N in the core of the Σ5 (001) CSL twist boundary in bcc Mo, interstitial segregant, 1.01 atoms/nm² of boundary
functional: r²SCAN
minimum N–Mo separation: 2.11 angstrom
QTAIM (Bader) atomic charge of the N solute: -1.50 e
dilation normal to the GB plane relative to the clean GB: 0.04 angstrom